Computed values

With WC, we obtain for AlNi in C2/m (remark: doubtful: it includes the strain energy of another functional's geometry) a heat of formation of -0.59 eV per atom. Measurements on AlNi (B2, Pm-3m) find a formation enthalpy of -120 kJ/mol, or -0.61 eV/atom.
With PET-MAD-S 1.6 (machine-learned potential), we obtain for WRbN2F in P4/mmm, #123 a heat of formation of -0.94 eV per atom.
Calculations on TaZrS4 in P2/m with r2SCAN+rVV10 (remark: doubtful: it includes the strain energy of another functional's geometry) yield a heat of formation of -1.52 eV per atom.
With PBEsol, we obtain for AlB3P2As2 in R3m, #160 (remark: doubtful: it includes the strain energy of another functional's geometry) a heat of formation of -0.12 eV per atom.
With r²SCAN, we obtain for CaTe2 in Pa-3 a heat of formation of -1.21 eV per atom.
Calculations on a two-dimensional (2D) nanosheet of TiHfS2Se2 in Pm, #6 (1 monolayer) with r2SCAN+rVV10 (remark: doubtful: it includes the strain energy of another functional's geometry) yield a heat of formation of -1.49 eV per atom.
With PBEsol, we obtain for VNb2HfO8 in Pmmm, #47 a heat of formation of -2.83 eV per atom.
Calculations on TiHfGe2Te8 in Cm, #8 with optB88-vdW (remark: doubtful: it includes the strain energy of another functional's geometry) yield a heat of formation of -0.42 eV per atom.
With PBE, we obtain for VNbTa2O10 in Pm, #6 (remark: doubtful: it includes the strain energy of another functional's geometry) a heat of formation of -2.65 eV per atom.
With LDA, we obtain for a two-dimensional (2D) nanosheet of ScSbSe2Te in R3m, #160 (1 monolayer) a heat of formation of -0.78 eV per atom.
With r²SCAN, we obtain for ordered In0.8Ga0.2P in Imm2, #44 a heat of formation of -0.39 eV per atom.
Calculations on In3ScY2N6 in C2, #5 with PET-OMat-S+D3(BJ) (machine-learned potential) yield a heat of formation of -0.92 eV per atom.
With revPBE+D3(BJ), we obtain for In6Se3Te2S in Cm, #8 (remark: doubtful: it includes the strain energy of another functional's geometry) a heat of formation of -0.42 eV per atom.
With vdW-DF-C09, we obtain for CdHgTe2 in Cm a heat of formation of -0.15 eV per atom.
With PET-OMAD-S (machine-learned potential), we obtain for Sn2Pb2SeS3 in Fmm2, #42 a heat of formation of -0.50 eV per atom.
With rVV10, we obtain for a two-dimensional (2D) nanosheet of NbTaPdSe6 in Cm, #8 (1 monolayer) (remark: doubtful: it includes the strain energy of another functional's geometry) a heat of formation of -0.50 eV per atom.
With PBEsol, we obtain for ZnSnMg2O4 in P4/mmm, #123 a heat of formation of -1.75 eV per atom.
With rev-vdW-DF2, we obtain for a sheet of GaSBr in Pmmn (1 layer) a heat of formation of -0.75 eV per atom.
With PBE+D3, we obtain for ZnGaInO4 in R3m, #160 (remark: doubtful: it includes the strain energy of another functional's geometry) a heat of formation of -1.69 eV per atom.
Calculations on ZrSiO4 in Pmc2_1, #26 with MACE-MPA-0 (machine-learned potential) yield a heat of formation of -3.13 eV per atom. Measurements on ZrSiO4 (zircon, I41/amd) find a formation enthalpy of -2023.8 kJ/mol (298 K).
Calculations on K3NaTeSO8 in P3m1 with PBE+D3(BJ) (remark: doubtful: it includes the strain energy of another functional's geometry) yield a heat of formation of -1.62 eV per atom.
With PBEsol, we obtain for CuAgCr2Ti2S8 in Imm2 a heat of formation of -0.90 eV per atom.
Calculations on ordered ZnSe0.25S0.75 in P-43m, #215 with SCAN yield a heat of formation of -0.93 eV per atom.
With PET-MAD-S 1.6+D3(BJ) (machine-learned potential), we obtain for CdZnSSe in Pmc21 a heat of formation of -0.86 eV per atom.